LiCo3C (Pm-3m) (on the lattice of ScCo3C) was studied in PBEsol, where its calculated band gap equals 0.00 eV.
Within LDA, 2H AlCu<sub>3</sub> martensite (-0.5% (010) biaxial strain) is found to have a calculated band gap of 0.00 eV.
Within GW (G0W0 from PBE), KNaSbNbO<sub>6</sub> (F-43m, #216) (+1.5% (110) biaxial strain) is found to have a calculated band gap of 3.49 eV.
Within LDA, Na<sub>6</sub>CS (Pmmm, #47) (under 1.5 GPa) is found to have a calculated band gap of 0.00 eV.
Within HSE06, WMo3Se2Te6 (Imm2) is found to have a calculated band gap of 1.06 eV.
Within GW (G0W0 from PBE), cubic PbCsBr<sub>3</sub> (uniaxially strained by +2% along [110], zero transverse strain) is found to have a calculated band gap of 2.46 eV.
Within HSE06, MoNBr (Cmmm, #65) (under 6 GPa) is found to have a calculated band gap of 0.00 eV.
Within GW (G0W0 from PBEsol), CdZn3F8 (C2/m) is found to have a calculated band gap of 6.48 eV.
Within PBE, V2CO (R-3m) (+2% biaxial strain in the (0001) plane, other dimensions held) is found to have a calculated band gap of 0.00 eV.
Mo<sub>2</sub>VN<sub>3</sub> (P6<sub>3</sub>/mmc, #194) was studied in r2SCAN, where its calculated band gap equals 0.00 eV.
AlGa<sub>7</sub>Sb<sub>8</sub> (P3m1, #156) was studied in PW91 (remark: doubtful: the gap is so narrow that the bands may be crossed or inverted), where its calculated band gap equals 0.11 eV.
ZnPbTe<sub>2</sub> (P3m1, #156) (lattice fixed to that of PbCdTe<sub>2</sub>) was studied in HSE06, where its calculated band gap equals 1.28 eV.